Crystal  Space group  Method  Remark  K0 [GPa]
ZrTiFe7  Cm  MACE-MPA-0 (machine-learned potential)  -  156
potassium nickel trichloride (KNiCl3)  Pm-3m  SevenNet-l3i5 (machine-learned potential)  not the ground state  38